Cd5Hg2STe6 (Cm, #8) by r²SCAN → density 6.186 g/cm^3, average nearest-neighbor distance 2.759 Å, lattice parameter a 15.16 Å, b-axis length 4.582 Å, c-axis length 13.67 Å, ∠(a, c) of the conventional cell 95.51 °
AsO6SbSr (P312, #149), +3% shear strain between [1-100] and [0001] by PBEsol → energy at which optical absorption first reaches 10 per micrometre 4.159 eV, spectral reflectance at 589 nm 11.19 %, 589 nm refractive index 2.005, imaginary refractive index (589 nm) 0.000, 193 nm refractive index 1.940, imaginary refractive index (193 nm) 0.230
SSe2TeZn4 (Pmm2, #25) by WC (remark: doubtful) → reciprocal of the direction-averaged inverse hole effective mass 0.448 m_e
MoS8Ti2V (Pmm2, #25) by r²SCAN+rVV10 → average volume per atom 18.6 Å³/atom
La2W (I4/mmm) by r²SCAN → average volume per atom 29.8 Å³/atom
alpha-tetrafluoromethane, at 1 GPa by r²SCAN+D3(BJ) (remark: doubtful) → reciprocal of the direction-averaged inverse hole effective mass 6.712 m_e
CdSe2Te2Zn3 (R3m, #160) by SevenNet-0 (machine-learned potential) → lowest zone-center optical phonon frequency (negative if imaginary) -66.75 cm⁻¹
CoNi2Ta (Amm2, #38) by PBEsol → average volume per atom 11.7 Å³/atom
BiK4Na2Sb (P-6m2, #187), -3.6% uniaxial strain along [1-100] by PBEsol → strain energy 4.842 meV atom⁻¹, σ (uniaxial, tension positive) -1.122 GPa
LiCd2GaS4 (I-4) by PBEsol+D3(BJ) → electron band mass 0.21 m_e
Al4In2P5Sb (P3m1, #156) by PET-MAD-S 1.6 (machine-learned potential) → bulk modulus B 69 GPa
C2CuU (P4/nmm, #129) by MACE-MPA-0 (machine-learned potential) (remark: without LO-TO splitting) → highest Γ-point phonon frequency 1071 cm⁻¹
TaW3Co8 (P-4m2) by r²SCAN → mean density of states in a window of roughly ±0.4 eV centred on EF 1.040 states/eV per atom, spin polarisation near the Fermi level -22.56 %, max. atomic spin moment ms 1.856 Bohr magnetons
BaCu2O2 (I41/amd, #141), -1.5% biaxial strain in the (110) plane by HSE06 → out-of-plane strain ε⊥ for the (110) orientation 2.211 %
HfIr7 (Fm-3m, #225) by GFN1-xTB (tight binding) → GH 92.32 GPa, Hill-averaged Young's modulus 232.6 GPa, c11 256.6 GPa, c12 114.0 GPa, c44 109.8 GPa, Poisson's ratio νH in the Hill approximation 0.260
In3Ga4P3Sb4 (R3m) by r²SCAN → lattice parameter a 4.262 Å, c-axis length 73.73 Å, density 5.168 g/cm^3, average nearest-neighbor distance 2.562 Å, distance from gallium to the closest atom in its first coordination shell 2.366 Å, longest Ga–neighbour distance in the first coordination sphere 2.661 Å
Mg3MoN4 (Pmn21), +1.5% biaxial strain in the (010) plane by HSE06 → longest Mo–neighbour distance in the first coordination sphere 1.863 Å, out-of-plane strain ε⊥ for the (010) orientation -1.279 %
Mo15Sn2Se19 (R-3c), -1% biaxial strain in the (0001) plane by r²SCAN → lowest zone-center optical phonon frequency (negative if imaginary) -37.28 cm⁻¹
Ag3Pt (P63/mmc, #194), started as P63/mmc by SOGGA → mean density of states in a window of roughly ±0.2 eV centred on EF 0.297 states/eV per atom, relative energy E_rel (reference: I4/mmm structure) 183.8 meV atom⁻¹
CoMo2Ru7 (P3m1, #156) by PET-OMat-S (machine-learned potential) → average volume per atom 13.9 Å³/atom
BaYCu2Si2 (P-3m1) by HSE06 (remark: doubtful: it includes the strain energy of another functional's geometry) → heat of formation -0.51 eV/atom
W2NbS5Te (P3m1) by HSE06+D3(BJ) → computed band gap 0.00 eV
Hg7Se5Te2 (R3m, #160) by r²SCAN → density 7.777 g/cm^3, average nearest-neighbor distance 2.699 Å, lattice parameter a 4.459 Å, c-axis length 76.41 Å, mean bond length between the Hg site and its 4 nearest neighbours 2.732 Å
AlAs4In6N3 (R3m, #160) by rMS-RPBEl (remark: doubtful: it includes the strain energy of another functional's geometry) → heat of formation 0.28 eV/atom
IrLa2O5 (I4/m, #87), at 2.5 GPa by r²SCAN → mean density of states in a window of roughly ±0.4 eV centred on EF 0.588 states/eV per atom
S2Sc3 (R-3m, #166), -1.5% biaxial strain in the (10-10) plane by PET-OMAD-S (machine-learned potential) → average volume per atom 18.5 Å³/atom
B4V (Immm, #71) by r²SCAN → density 3.995 g/cm^3, average nearest-neighbor distance 1.843 Å, lattice parameter a 2.904 Å, b-axis length 4.852 Å, c-axis length 5.558 Å, mean bond length between the V site and its 12 nearest neighbours 2.207 Å
tritin tetroxide (Pbam, #55) by MACE-MPA-0 (machine-learned potential) → GH 23.50 GPa, Hill-averaged Young's modulus 60.25 GPa, Poisson's ratio νH in the Hill approximation 0.282, longitudinal sound velocity vl (polycrystalline) 3.605 km/s, shear sound speed (polycrystalline) 1.987 km/s, Debye temperature ΘD from the average sound velocity 257.7 K
YReNi4 (F-43m) by PBEsol → net magnetic moment μ 0.54 μB/atom
F2Hf2NbO8V (Cm, #8) by PBEsol (remark: doubtful) → electron band mass 1.62 m_e
KRbTeZn (F-43m, #216) by DD-r²SCANH → computed band gap 2.72 eV
Ag4Br5Cu (R3m, #160) by PET-MAD-S 1.6 (machine-learned potential) → heat of formation -0.48 eV/atom